{"formula": "GdOs2B2", "sg": "Fddd", "xc": "DFT-PBE", "density [g/cm³]": 12.50, "energy above competing phases [meV/atom]": -36, "cohesive energy [eV/atom]": 7.05, "states at Fermi level [per eV per atom]": 0.31}
{"formula": "Ce3Mn2Ta2O12", "sg": "P1", "xc": "DFT-PBE", "density [g/cm³]": 7.04, "energy above competing phases [meV/atom]": 68, "cohesive energy [eV/atom]": 6.69, "states at Fermi level [per eV per atom]": 0.70}
{"formula": "Hf2Zr3Au3B", "sg": "P6_3/mcm", "xc": "DFT-PBE", "density [g/cm³]": 12.02, "energy above competing phases [meV/atom]": 26, "cohesive energy [eV/atom]": 5.75, "states at Fermi level [per eV per atom]": 1.03}
{"formula": "Mn2HgSb2", "sg": "I4/mmm", "xc": "DFT-r2SCAN", "density [g/cm³]": 5.19, "energy above competing phases [meV/atom]": 173, "cohesive energy [eV/atom]": 2.42}
{"formula": "Ti5Sn2S12", "sg": "C2/m", "xc": "r2SCAN+rVV10", "density [g/cm³]": 3.60, "cohesive energy [eV/atom]": 4.88}
{"formula": "Er2Rh3Ga", "sg": "R-3m", "xc": "DFT-r2SCAN", "density [g/cm³]": 11.36, "energy above competing phases [meV/atom]": -24, "states at Fermi level [per eV per atom]": 0.42}
{"formula": "LiThRhSn", "sg": "F-43m", "xc": "DFT-r2SCAN", "density [g/cm³]": 9.59, "energy above competing phases [meV/atom]": 50, "cohesive energy [eV/atom]": 4.80}
{"formula": "Fe2Mo3O12", "sg": "Imm2", "xc": "r2SCAN+U", "density [g/cm³]": 2.31}
{"formula": "K2Pb2S3", "sg": "R32", "xc": "DFT-r2SCAN", "density [g/cm³]": 3.97, "cohesive energy [eV/atom]": 3.20}
{"formula": "Pb3Nb4O13", "sg": "R3m", "xc": "DFT-r2SCAN", "density [g/cm³]": 6.66, "energy above competing phases [meV/atom]": 9, "cohesive energy [eV/atom]": 6.03}
{"formula": "TiVO3", "sg": "R3c", "xc": "DFT-PBE", "density [g/cm³]": 4.74, "energy above competing phases [meV/atom]": 10, "cohesive energy [eV/atom]": 6.62}
{"formula": "ZrFeNi4", "sg": "F-43m", "xc": "DFT-r2SCAN", "density [g/cm³]": 8.44, "cohesive energy [eV/atom]": 5.08, "states at Fermi level [per eV per atom]": 0.458}